Computed values

* C18H10Cd2N4O12 (#12): r2SCAN+rVV10 mean Bader atomic volume of cadmium 14.3 Å^3, mean Bader atomic volume of carbon 8.3 Å^3, mean Bader atomic volume of oxygen 16.1 Å^3, mean Bader atomic volume of nitrogen 14.0 Å^3, mean Bader atomic volume of hydrogen 4.1 Å^3
* Y3Mg2Ag (#123): r²SCAN mean Bader atomic volume of yttrium 21.4 Å^3, mean Bader atomic volume of magnesium 29.6 Å^3, mean Bader atomic volume of silver 34.4 Å^3
* Ti4VZn (#12): r²SCAN mean Bader atomic volume of titanium 14.7 Å^3, mean Bader atomic volume of vanadium 18.8 Å^3, mean Bader atomic volume of zinc 20.4 Å^3
* C12H12CdO6 (C2221): r2SCAN+rVV10 mean Bader atomic volume of cadmium 15.9 Å^3, mean Bader atomic volume of hydrogen 4.6 Å^3, mean Bader atomic volume of carbon 10.0 Å^3, mean Bader atomic volume of oxygen 16.8 Å^3